monoclinic Zn18Ga3Al20As19S20 (space group Cm) by r2SCANh → formation energy per atom -0.77 eV per atom
BaSe3S4 (space group P-1) by r2SCAN+rVV10 → bulk elastic modulus 25 GPa
Zr11N12 (space group P-3m1) by r²SCAN → mass density 6.94 g cm⁻³, energy above the convex hull of competing phases 58 meV per atom, cohesive energy Ec 7.06 eV per atom, DOS at the Fermi level 0.26 per eV per atom
tetragonal Fe3Co4Zn (space group I41/amd) by r²SCAN → bulk elastic modulus 193 GPa
MgGa2Sb2Te (space group Imm2) by r2SCAN+rVV10 → cell volume per atom 30.3 Å³/atom
Ta4S (space group P4/nmm) by optB88-vdW → formation energy per atom -0.38 eV per atom
orthorhombic FePd3Cd (space group Cmmm), (010) slab by r²SCAN → γ_surf 1.11 J/m²
Sc18Sn4N17 (space group R-3m) by r2SCAN+rVV10 → energy above the convex hull of competing phases 29 meV per atom, cohesive energy Ec 6.37 eV per atom, DOS at the Fermi level 0.17 per eV per atom
hexagonal Hf7N (space group P63/mmc), (10-12) slab by r²SCAN → work function φ 3.81 eV
hexagonal YBe2 (space group P6/mmm), (10-11) slab by r²SCAN → work function φ 2.92 eV
tetragonal Li2Pd2Cu (space group I4/mmm) by r²SCAN → formation energy per atom -0.26 eV per atom
triclinic In2Ga7AlAs10 (space group P1), Zn substitutional on Ga by the study of a defect (r2SCAN+rVV10, against HSE06's band edges) → ΔEf of the defect at midgap under optimal growth conditions for its formation -0.20 eV
monoclinic Sc4TaC4 (space group C2/m) by PBEsol → formation energy per atom -0.60 eV per atom
monoclinic Na4PbMgIn2Se2S6 (space group P2/m) by r²SCAN → magnetic moment per atom 0.00 μB/atom
cubic Lu2CdSe4 (space group Fd-3m), start: r²SCAN by GW (G₀W₀@r2SCAN) → calculated E_gap 2.02 eV
orthorhombic BaMg2Pd (space group Cmcm), (112) slab by r²SCAN → work function φ 2.83 eV
tetragonal CaY4O4TeF4 (space group P4/mmm) by r²SCAN → formation energy per atom -3.87 eV per atom
orthorhombic Li2Y14SnSi15 (space group Pmm2) by r²SCAN → cell volume per atom 21.7 Å³/atom
triclinic EuZnIn12Se7S7 (space group P1) by r2SCAN+rVV10 → bulk elastic modulus 28 GPa
hexagonal Co5Ni (space group P-62m) by r²SCAN → G 88 GPa, modulus of elasticity in tension 234 GPa
SrTh2SiBi2 (space group P-3m1) by r2SCAN+rVV10 → average vacancy-set energy 2.93 eV
rhombohedral Mg9In14GeS32 (space group R3m) by r²SCAN → bulk elastic modulus 71 GPa
tetragonal FePd (space group P4/mmm) by r²SCAN → formation energy per atom -0.09 eV per atom
V2P (space group Pnma), (112) surface by r²SCAN → work function φ 4.23 eV
monoclinic Hf11Ti35AlSi (space group Pm) by r²SCAN → cell volume per atom 18.3 Å³/atom
rhombohedral Fe5Co4Si (space group R-3m) by r²SCAN → bulk elastic modulus 217 GPa
rhombohedral Co2ScAl3O8 (space group R-3m), neutral O vacancy, O-rich by r2SCAN+U → E_f 6.55 eV
orthorhombic YScSiS (space group Cmcm) by PBEsol → formation energy per atom -1.55 eV per atom
triclinic Lu3Nb2WO12 (space group P-1) by r²SCAN → G 50 GPa, modulus of elasticity in tension 130 GPa
orthorhombic ordered Ga1.5Al0.5O3 (space group Pna21) by r2SCAN (on a learned potential's structures, which DFT didn't relax again where its forces were small, with any size correction from that potential's own relaxations) (remark: here with no correction for the supercell's size) → copper interstitial migration energy along the most favorable pathway 0.59 eV
TiCl2F2 (space group I41/a) by r²SCAN → mass density 2.32 g cm⁻³, energy above the convex hull of competing phases 11 meV per atom, cohesive energy Ec 4.54 eV per atom
monoclinic Cs2CuV2O8 (space group P21) by r2SCAN+U (remark: the magnetic order is undecided) → magnetic moment per atom 0.08 μB/atom